With r2SCAN, we obtain for an additional O atom in a-Ta50Si20N30 (in one simulation cell, at the highest saddle point of the most favorable long-range diffusion path, 1.96, 1.96 and 1.97 Å from neighboring Ta atoms) (remark: a learned potential made the glass) an imaginary vibrational frequency of O in the fixed host (lowest of three modes) of 172 cm⁻¹, a middle of the three O normal-mode frequencies in a rigid host of 678 cm⁻¹ and a highest of the three O vibrational frequencies with host atoms fixed of 748 cm⁻¹.
Calculations on an additional O atom in a-WSi2 (in one cell, at the highest saddle of the easiest endless path, with nearby atoms Si 1.63, W 2.09, Si 2.14 Å away) with r2SCAN (remark: a learned potential made the glass) yield an imaginary vibrational frequency of O in the fixed host (lowest of three modes) of 226 cm⁻¹, a middle of the three O normal-mode frequencies in a rigid host of 348 cm⁻¹ and a highest of the three O vibrational frequencies with host atoms fixed of 799 cm⁻¹.